At the r2SCAN+rVV10 level, the short-circuited Mo(110)/Pca2_1-Hf0.5Zr0.5O2(001)/Mo(110) heterostructure (8 cation monolayers, ordered alloy, bcc Mo electrodes strained to the film's in-plane lattice, abrupt single-domain, P up relative to a cubic fluorite reference, one H added between cation planes 7 and 8 numbered from the bottom, 1 per 79 Å², neutral supercell) (remark: not checked against measurements) shows a relaxed nearest-neighbor H–Zr distance for the added H of 2.13 Å, a relaxed nearest-neighbor H–O distance for the added H of 2.32 Å and a relaxed nearest-neighbor H–Hf distance for the added H of 2.03 Å.